surface reaction AlH(CH3)2Cl(ads) + Rh(CO)2(ads) → Rh(CH3)(CO)2(ads) + AlH(CH3)Cl(ads) on Al/Rh-terminated RhAl(110)
functional: harmonic transition-state theory on rev-vdW-DF2
remark: this method missed its lab check on barriers; the barrier may be far too high, as the path may not begin at the reactant's lowest pose
300 °C reverse rate constant per site at unit coverages, log10(k/s⁻¹): 3.0

monoclinic ZrO2, space group P21/c, with Sr on 3.12% and Ta on 6.25% of cation sites, fully relaxed, single Zr29Ta2SrO64 SQS
functional: HSE06 hybrid DFT
average low-frequency dielectric constant at constant strain: 20.0
smallest principal value of ε_r^S (static): 16.5
intermediate principal value of the clamped static dielectric tensor: 20.9
maximum principal value of the clamped static dielectric tensor (constant strain): 22.7

reaction Ta((CH3)3CN)(N(CH3)2)(NH)* → Ta((CH3)3CN)(NH)* + N(CH3)2* on N-terminated ε-TaN(10-11)
functional: optB88-vdW//rev-vdW-DF2
remark: this method puts whole depositions too far uphill
surface reaction energy ΔE, each adsorbate in its own cell: 0.27 eV

gas-phase reaction Al(CH3CH(CH2)CH3)2(CH3O) → Al(CH3CH(CH2)CH3)(CH3O) + CH3CH(CH2)CH3
functional: ωB97M-V//PBE0-D3(BJ)
remark: not checked against measurements
ΔH_r(T = 298 K): 338.0 kJ mol⁻¹